Computed values

- clean (10-10)-oriented AlN surface, surface Al atom (bonded to 3 N, and to F of the adsorbate; 0.1 Å above the adsorbate-free surface's top heavy atom) beside reacted hexafluoroacetylacetone (enol) (split into C5H2F5O2 (on Al and N) and F (on Al)), surface coverage 1.08 nm⁻²: PBEsol ΔSCF on r²SCAN+rVV10 geometries (remark: its lab check passed, but had no case like this; other products may be lower) Al 2p3/2 core-level shift with respect to the substrate line -0.07 eV